ScPdAu4 (C2/m) / r²SCAN / N(E_F) with SOC: 0.40 per eV per atom
Ta4WRu (P4/mmm) / r²SCAN / N(E_F) with SOC: 0.49 per eV per atom / binding energy per atom relative to free atoms (SOC included): 7.56 eV atom⁻¹
Hf2Mg3Ni2 (Cmmm) / r²SCAN / N(E_F) with SOC: 0.41 per eV per atom / binding energy per atom relative to free atoms (SOC included): 4.02 eV atom⁻¹
AgAuBaZn2 (Imm2) / r²SCAN / N(E_F) with SOC: 0.45 per eV per atom